First-principles data

unpassivated Si(111) surface in the 2×2 adatom–rest-atom structure, surface Si atom (bonded to 5 Si; 1.1 Å below the adsorbate-free surface's top heavy atom) beside reacted AlMe3 (split into C2H6Al (on Si) and CH3 (on Si)), 0.65 nm⁻² coverage
functional: r²SCAN+rVV10
remark: the real surface's full reconstruction is left out; other products may be lower
min. Si-Si bond distance: 2.44 angstrom
max. Si-Si bond distance: 2.57 angstrom